Computed values

[r2SCAN+U] NaBa₂CeF₈ (space group I4̄m2): net moment = 0.1 μB/atom
[HSE06] Tl₂HgNpBr₆ (space group R3): calculated least direct gap = 2.28 eV
[r2SCAN] La₈ZnIn₂ (space group C2/m): interband ε2 (0.5 eV) = 82, interband ε2 (0.75 eV) = 55, interband ε2 (1 eV) = 43, interband ε2 (1.25 eV) = 39, interband ε2 (1.5 eV) = 34, interband ε2 (2 eV) = 24
[r2SCAN] WMnRuGa (space group F4̄3m): electrons per atom (filled shells, Ga 4s) = 1.1, band centre from the Fermi level (filled shells, Ga 4s) = -8.10 eV, electrons per atom (filled shells, Ga 4p) = 2.4, band centre from the Fermi level (filled shells, Ga 4p) = -4.23 eV
[r2SCAN+rVV10] CsSm2Ag3Te5 (space group Cmcm): band centre from the valence band top (filled shells, Te 5s) = -11.07 eV, electrons per atom (filled shells, Te 5p) = 4.7, band centre from the valence band top (filled shells, Te 5p) = -2.45 eV
[r2SCAN+rVV10] Y₈Bi₃AsTe₄ (space group R3̄m): mean interband ε2 from 800 to 2500 nm = 5.2
[r2SCAN] PtIn (space group P6₃/mmc): colour CIELAB (L*) = 78, colour CIELAB (a*) = 1, colour CIELAB (b*) = 6, colour CIELAB (C*) = 6
[r2SCAN] Ti₅InSb₂ (space group I4/mcm), 121Sb Mössbauer parameters: isomer shift against InSb (Sb) = 2.28 mm/s, quadrupole coupling (Sb) = -5.71 mm/s, field gradient Vzz (Sb) = 13.0 ×10²¹ V/m², field gradient's asymmetry (Sb) = 0.55
[r2SCAN+rVV10] Cu2FeInTe4 (space group I-4): volume = 28 Å³/atom
[HSE06] KLu₃F₁₀ (space group P6₃mc): calculated least direct gap = 9.32 eV, calculated band gap with spin-orbit coupling = 9.24 eV, calculated least direct gap with spin-orbit coupling = 9.24 eV
[r2SCAN] Co₅Al₂SiB₂ (space group P4/mbm): resistivity times mean free path along worst axis = 30.9 ×10⁻¹⁶ Ω m², spin polarisation of current = 30 %
[r2SCAN] Ca₂MgNi₂ (space group Immm): interband ε2 (0.5 eV) = 26, interband ε2 (0.75 eV) = 39, interband ε2 (1 eV) = 25, interband ε2 (1.25 eV) = 22, interband ε2 (1.5 eV) = 20, interband ε2 (2 eV) = 17